Crystal  Space group  Functional  Shortest As–X distance (X in the first shell) [Å]  Maximum first-shell bond length around arsenic [Å]
NiAsSe₃  C2/m  rev-vdW-DF2  2.564  2.683